Simulation summary

Q: What does GGA-PBEsol give for GeSiN₂O in Cm, No. 8?
A: The mean distance from Si to its 4 nearest neighbours is 1.715 Å.